Computed values

r2SCAN meta-GGA run on TlSbF4 in C2, #5 finished: mean electron mass = 1.01 electron masses
r2SCAN meta-GGA run on Ba2Mg2Sb2O in P63/mmc, #194 finished: mean electron mass = 0.31 electron masses
r2SCAN meta-GGA run on In5Al2P4As3 in R3m, #160 finished: mean electron mass = 0.09 electron masses
DFT-LDA run on Hf2Ir2BiSb in P-4m2 finished: mean electron mass = 0.09 electron masses
WC run on ZnSiO3 in R3c finished: mean electron mass = 0.33 electron masses
DFT (PBEsol) run on Cd6ZnSe7 in R3m finished: mean electron mass = 0.05 electron masses
r2SCAN meta-GGA run on Ca2CdSO6 in R-3, #148 finished: mean electron mass = 0.48 electron masses
TASK run on ordered Rb1.5K0.5Se in P-4m2, #115 finished: mean electron mass = 0.41 electron masses
DFT (PBEsol) run on Be2Zn5S5Te2 in R3m, #160 (remark: doubtful: the gap is so narrow that the bands may be inverted) finished: mean electron mass = 0.17 electron masses
N12-SX run on Pb2AlNbO6 in Fm-3m, #225 finished: mean electron mass = 0.59 electron masses
r2SCAN meta-GGA run on Mg2Ge2PBi2As in C2 (remark: doubtful: the gap is so narrow that the bands may be inverted) finished: mean electron mass = 0.04 electron masses
SOGGA run on YBiO4 in I41/amd, #141 finished: mean electron mass = 0.25 electron masses
DFT-LDA run on InHgF3 in Pm-3m, #221 finished: mean electron mass = 0.71 electron masses
MS-PBEl run on MgHgTe2 in P3m1 (remark: doubtful: the gap is so narrow that the bands may be inverted) finished: mean electron mass = 0.04 electron masses
r2SCAN+D4 run on Mg2In3GaO8 in R-3m finished: mean electron mass = 0.28 electron masses
DFT-LDA run on SbGaO2S in P4mm, #99 finished: mean electron mass = 0.30 electron masses